DFT results

Calculations on Ti$_{4}$Pt$_{4}$In$_{2}$BiSb (I$\bar{4}$, No. 82) (+4.5% uniaxial strain along [110], other dimensions held) with PBEsol (remark: doubtful) yield a static dielectric constant of 30.1.
Calculations on K$_{5}$AuO$_{2}$Te (P4/mmm, No. 123) with PBEsol yield a static dielectric constant of 7.6.
Calculations on CsLi2BiBr6 (R-3) (+1% biaxial strain in the (10-10) plane) with r2SCAN+D4 yield a static dielectric constant of 9.2.
Calculations on zinc-blende GaN (F-43m) (+2.4% biaxial strain in the (110) plane, other dimensions held) with r2SCAN yield a static dielectric constant of 10.8. Measurements on unstrained GaN (zincblende, F-43m) find a static permittivity of 9.3.
With PBEsol, we obtain for gamma-germanium nitride (Fd$\bar{3}$m, No. 227) (at 5 GPa) a static dielectric constant of 15.1. Experimentally, Ge3N4 (amorphous) has a static permittivity of 8 (CVD film).
With PBEsol, we obtain for shcherbinaite (vanadium pentoxide) (+1.5% biaxial strain in the (100) plane) a static dielectric constant of 16.6. As measured, unstrained V2O5 (Pmmn) has a static permittivity of 13.84.
With r2SCAN, we obtain for Al<sub>2</sub>LuYO<sub>6</sub> (R-3) a static dielectric constant of 14.7.
With r2SCAN+D4, we obtain for AgMg$_{2}$GaS$_{4}$ (I$\bar{4}$2m, No. 121) a static dielectric constant of 7.2.
Calculations on ordered Ba$_{0.5}$Ca$_{0.5}$InAlTe$_{4}$ (P422, No. 89) with r2SCAN+D4 yield a static dielectric constant of 12.0.
With r2SCAN, we obtain for Rb$_{2}$AsOF$_{5}$ (I4mm, No. 107) a static dielectric constant of 4.9.
Calculations on In$_{2}$AsPSe$_{6}$Te$_{2}$ (P1, No. 1) with PBEsol (remark: doubtful) yield a static dielectric constant of 24.9.
Calculations on TaNO (C2/m) (-4.5% uniaxial strain along [001]) with r2SCAN yield a static dielectric constant of 40.3.